Simulation summary

r²SCAN predicts that La3Rh2Si4 (C2/m, no. 12) has a mean interband ε″ (800–2500 nm) of 31.

r²SCAN gives SrCa3Pd (Pm-3m, no. 221) a mean interband ε″ (800–2500 nm) of 26.